Computed values

C20H20I3N4O2Re (No. 2) by r²SCAN+rVV10 => mean Bader basin volume (N) 12.4 Å³, mean Bader basin volume (H) 6.3 Å³, mean Bader basin volume (Re) 11.2 Å³, mean Bader basin volume (C) 11.4 Å³, mean Bader basin volume (O) 16.3 Å³, mean Bader basin volume (I) 51.1 Å³
AgV4Se8 (C2/m) by r2SCAN => electrons per atom (filled shells, Ag 4d) 9.7, band centre from the Fermi level (filled shells, Ag 4d) -4.07 eV, electrons per atom (filled shells, V 3d) 3.7, band centre from the Fermi level (filled shells, V 3d) -2.16 eV, electrons per atom (filled shells, Se 4p) 4.5, band centre from the Fermi level (filled shells, Se 4p) -3.07 eV
C10H12CdN2O8S2 (No. 14) by r²SCAN+rVV10 => hole mass (along a) 2.9 m_e, hole mass (along b) 6.4 m_e, hole mass (normal to the ab plane) 23 m_e
Y6NiRh (No. 26) by r2SCAN => density 5.34 g/cm³